DFT results

| crystal | symmetry | theory | remark | net magnetic moment [μB/atom] |
|---|---|---|---|---|
| MnCr6Al5 | Cmmm | SCAN+rVV10 | doubtful: the run may have ended in a false, metastable or unconverged electronic or spin state | 1.43 |